DFT results

[DFT (r2SCAN)] Ti3MoSn2 in Cmmm: average Bader charge of Ti = 1.03 e, average Bader charge of Mo = -0.84 e, average Bader charge of Sn = -1.13 e
[r²SCAN+rVV10] CsRb₃Se₂ in Pmc2₁: average Bader charge of Cs = 0.73 e, average Bader charge of Rb = 0.76 e, average Bader charge of Se = -1.50 e
[DFT (r2SCAN)] LaZn11Ge in C2/m: average Bader charge of La = 1.37 e, average Bader charge of Zn = -0.07 e, average Bader charge of Ge = -0.59 e
[DFT (r2SCAN)] Hf6VAs2 in P-62m: average Bader charge of Hf = 0.87 e, average Bader charge of V = -1.44 e, average Bader charge of As = -1.89 e
[r²SCAN+rVV10] K₃LuP₂ in Ibam: average Bader charge of K = 0.75 e, average Bader charge of Lu = 1.67 e, average Bader charge of P = -1.96 e
[DFT (r2SCAN)] HfTi₃N₂ in P3̄m1: average Bader charge of Hf = 0.54 e, average Bader charge of Ti = 1.09 e, average Bader charge of N = -1.91 e
[DFT (r2SCAN)] Cs2TaF7 in C2/c: average Bader charge of Cs = 0.94 e, average Bader charge of Ta = 3.29 e, average Bader charge of F = -0.74 e
[r²SCAN+rVV10] FrYTe₄ in P4/nbm: average Bader charge of Fr = 0.78 e, average Bader charge of Y = 1.82 e, average Bader charge of Te = -0.65 e